r²SCAN run on zinc-blende InP [F-43m], boron substitutional on indium next to a hydrogen interstitial, charge +1, C3v symmetry, local vibrational mode: the highest of 10, mainly a stretch of P-H finished: harmonic frequency = 2334 cm⁻¹, vibrational wavenumber in the harmonic approximation using a cell with 64 sites and a single k point = 2361 cm⁻¹, harmonic LVM frequency ω after D-for-H substitution at the defect = 1677 cm⁻¹
PBEsol run on α-cristobalite SiO2(101) with 4.9 single silanols per nm², band of the C-C stretch of CH3 bonded to C (mixed with the rock of CH3 bonded to C; the higher in wavenumber of 2 such; one mode per cell) at the reacting site before the step O-Hf(NEtMe)(OH)2* + H2O → O-Hf(OH)3* + HNEtMe (earlier: Hf(NEtMe)4 binds at O-H and loses NEtMe as HNEtMe, then H2O replaces the grafted group's NEtMe with OH, releasing HNEtMe (twice)), 1.6 nm² cell (remark: such values missed their lab check in r2SCAN+rVV10) finished: harmonic vibrational frequency = 1046 cm⁻¹
rev-vdW-DF2 run on H-covered GaN(0001), band of the Ga-H stretch of GaH bonded to three N (2 modes per cell) at the reacting site before the step H* + H* → H2(g) (at two neighbouring top atoms (Ga-H and Ga-H); with H on three top atoms in four), 1.0 nm² cell finished: intensity-weighted average harmonic wavenumber = 1932 cm⁻¹
RPBE at r2SCAN's lattice run on 4H-SiC [P63mc], Mg on Si's site next to interstitial C, 4H polytype, charge -1, Cs symmetry, local vibrational mode: the only one, mainly a stretch of C-C finished: harmonic frequency = 1771 cm⁻¹
r2SCAN+rVV10 run on a-Si3N4 with 4.3 NH2 sites/nm² and 4.3 NH sites/nm², band of the C-H stretch of CH3 bonded to N (the 3rd highest in wavenumber of 3 such; one mode per cell) at the reacting site after the step N-H* + Hf(NMe2)4 → N-Hf(NMe2)3* + HNMe2, simulation cell of 1.2 nm² (remark: such values missed their lab check in r2SCAN+rVV10; one small patch, and a learned potential made the glass; the product may have lower forms) finished: harmonic vibrational frequency = 2947 cm⁻¹, Morse-estimated fundamental ν_01 = 2817 cm⁻¹, harmonic wavenumber ν̃ of the deuterated analogue (D instead of H) = 2129 cm⁻¹
PBEsol run on clean Si(001)-2×1, band of the rock of AsH2 bonded to Si (one mode per cell) at the reacting site after the step AsH3(g) → AsH2* + H* (at the two atoms of one dimer (bare Si and bare Sn)), 2.4 nm² cell (remark: the product may have lower forms) finished: harmonic vibrational frequency = 609 cm⁻¹
PBEsol run on clean (0001) surface of ruthenium, band of the symmetric C-H stretch of CH2 bonded to C and three Ru (one mode per cell) at the reacting site after the step ZnEt2 → ZnEt* + Et*, simulation cell of 1.0 nm² (remark: such values missed their lab check in r2SCAN+rVV10; the product may have lower forms) finished: harmonic vibrational frequency = 2149 cm⁻¹
PBEsol run on (2×1)-reconstructed Ge(100) surface with each dimer capped by one OH and one H and all OH on the same side of the row, band of the Ge-O stretch of OH bonded to Ge (3 modes per cell) at the reacting site before the step O-H* + Hf(NEtMe)4 → O-Hf(NEtMe)3* + HNEtMe, simulation cell of 1.3 nm² finished: intensity-weighted average harmonic wavenumber = 634 cm⁻¹
RPBE at r2SCAN's lattice run on rhombohedral LaAlO3 [R-3c], nitrogen substitutional on oxygen next to an aluminum vacancy, charge +2, C1 symmetry, local vibrational mode: the 3rd highest of 3 found about its light atoms (remark: its lab check passed, but had no case like this) finished: harmonic frequency = 792 cm⁻¹
rev-vdW-DF2 run on hydroxylated α-Al2O3(0001), with 15.3 bridging OH per nm², band of the antisymmetric deformation of CH3 bonded to Si (mixed with the antisymmetric deformation of CH3 bonded to N; 4 modes per cell) at the reacting site before the step O-H* + O-SiMe2(NMe2)* → (O)2SiMe2* + HNMe2 (earlier: SiMe2(NMe2)2 binds at O-H and loses NMe2 as HNMe2), 1.4 nm² cell (remark: such values missed their lab check in r2SCAN+rVV10) finished: intensity-weighted average harmonic wavenumber = 1428 cm⁻¹
PBEsol run on hydroxylated m-HfO2(001) surface at a bridging OH coverage of 7.6 nm⁻², band of the O-H stretch of hydrogen-bonded OH bonded to two Hf (the higher in wavenumber of 2 such; one mode per cell) at the reacting site after the step O-H* + (O)2HfCl2* → (O)3HfCl* + HCl (earlier: HfCl4 binds at O-H and loses Cl as HCl, then the grafted group loses Cl as HCl to another O-H; one surface proton had also moved), simulation cell of 1.1 nm² (remark: such values missed their lab check in r2SCAN+rVV10; the product may have lower forms) finished: harmonic vibrational frequency = 3156 cm⁻¹
RPBE at r2SCAN's lattice run on beta-Ga2O3, silicon substitutional on gallium next to a zinc substitutional on gallium, charge +1, at a 4-fold site of Ga, C1 symmetry, local vibrational mode: the 2nd highest of 4, mainly a stretch of O-Si (remark: its lab check passed, but had no case like this) finished: harmonic frequency = 860 cm⁻¹
r2SCAN+rVV10 run on bare Ir(111), band of the symmetric Mo-F stretch of F bonded to Ir and Mo (mixed with the skeletal bend at Mo bonded to five F and Ir; the higher in wavenumber of 2 such; one mode per cell) at the reacting site after the step MoF6 → MoF5* + F*, 1.0 nm² cell (remark: such values missed their lab check in r2SCAN+rVV10; the product may have lower forms) finished: harmonic vibrational frequency = 357 cm⁻¹
r2SCAN+rVV10 run on bare AlN(10-10) surface, band of the antisymmetric Al-N stretch of N bonded to three Al and Si (mixed with the Si-C stretch of CH3 bonded to Al and Si; the lower in wavenumber of 2 such; one mode per cell) at the reacting site after the step SiMe3(NMe2) → SiMe3* + NMe2*, simulation cell of 0.9 nm² (remark: the product may have lower forms) finished: harmonic vibrational frequency = 610 cm⁻¹
rev-vdW-DF2 run on clean (110) surface of molybdenum, band of the skeletal bend at CH bonded to two C and three Mo (the highest in wavenumber of 5 such; one mode per cell) at the reacting site after the step Pt(MeCp)Me3 → Pt(MeCp)Me2* + Me*, simulation cell of 1.1 nm² (remark: such values missed their lab check in r2SCAN+rVV10; other bonds also changed, which the equation doesn't show; the product may have lower forms) finished: harmonic vibrational frequency = 661 cm⁻¹
rev-vdW-DF2 run on W(110), with half a layer of O in threefold hollows (2×1), band of the antisymmetric N-C stretch of CH3 bonded to N (mixed with the rock of CH3 bonded to N; one mode per cell) at the reacting site after the step SiMe3(NMe2) → SiMe3* + NMe2*, 1.1 nm² cell (remark: such values missed their lab check in r2SCAN+rVV10; the product may have lower forms) finished: harmonic vibrational frequency = 997 cm⁻¹
HSE06 at r2SCAN's lattice run on tetragonal rutile SnO2, zinc substitutional on tin next to a hydrogen interstitial, charge -1, C1 symmetry, local vibrational mode: the 2nd highest of 2, a bend or wag of H across its bond to O finished: harmonic frequency = 1128 cm⁻¹
r²SCAN run on cubic Y2O3, aluminum substitutional on yttrium next to a germanium substitutional on yttrium, charge -1, C1 symmetry, further mode above the host's phonon bands: the only one, largest on an O with 3 Y as neighbours finished: harmonic frequency = 643 cm⁻¹
r2SCAN+rVV10 run on hydroxylated hexagonal La2O3(0001) at a coverage of 10.0 OH per nm², band of the antisymmetric La-O stretch of OH bonded to three La (mixed with the bend of OH bonded to three La; 4 modes per cell), simulation cell of 1.2 nm² (remark: such values missed their lab check in r2SCAN+rVV10; one of several forms of this termination; less sure, as it couples to atoms that were held) finished: intensity-weighted average harmonic wavenumber = 385 cm⁻¹, harmonic wavenumber ν̃ of the deuterated analogue (D instead of H) = 333 cm⁻¹
r2SCAN+rVV10 run on amorphous InGaZnO4 with 6.9 OH per nm², band of the skeletal bend at C bonded to three C and N (mixed with the rock of CH3 bonded to C; the highest in wavenumber of 3 such; one mode per cell) at the reacting site before the step O-H* + O-SiH2(NHtBu)* → (O)2SiH2* + tBuNH2 (earlier: SiH2(NHtBu)2 binds at O-H and loses NHtBu as tBuNH2), 1.2 nm² cell (remark: such values missed their lab check in r2SCAN+rVV10; one small patch, and a learned potential made the glass) finished: harmonic vibrational frequency = 462 cm⁻¹, harmonic wavenumber ν̃ of the deuterated analogue (D instead of H) = 390 cm⁻¹